DFT results

Crystal & Space group & System & Theory & Remark & Surface energy [J/m2] \\
\hline
Cu2SiSe3(010) slab & Cc, monoclinic & - & r2SCAN+rVV10 & - & 0.54 \\
Ca5Ge2N6(111) slab & C2/c, monoclinic & - & r2SCAN & - & 1.09 \\
Ir3Au2 & R-3m & (0001) surface & r2SCAN & - & 1.44 \\
Mg2Al2Se4S & P3m1 & (01-11) surface & r2SCAN+rVV10 & - & 0.63 \\
Cu2BeGeTe4(114) slab & I-4, tetragonal & - & r2SCAN+rVV10 & may be polar & 0.61 \\
Zr2Ge & I4/mcm & (110) surface & r2SCAN & - & 2.25 \\
Hg2GeTe4(001) slab & I-4, tetragonal & - & r2SCAN+D4 & - & 0.30 \\
LuCuO2(10-10) slab & P6_3/mmc, hexagonal & - & r2SCAN & - & 0.93 \\
Y3GeSe2 & Immm & (001) surface & r2SCAN & - & 0.87 \\
PbGeS2(100) slab & Pmc2_1, orthorhombic & - & r2SCAN+rVV10 & - & 0.51 \\
TbTiO3F(010) slab & P2_1/c, monoclinic & - & r2SCAN & - & 0.71 \\
MnPd2(210) slab & Pnma, orthorhombic & - & r2SCAN & - & 1.53 \\
La2UTc2(100) slab & C2/c, monoclinic & - & r2SCAN+rVV10 & - & 1.31 \\
CuMg2AlSe4(102) slab & I-42m, tetragonal & - & r2SCAN & - & 0.54 \\
Sr3RuO6(11-3) slab & P2_1/c, monoclinic & - & r2SCAN & - & 0.86 \\
Hf2CuSi2(001) slab & C2/m, monoclinic & - & r2SCAN & - & 1.95 \\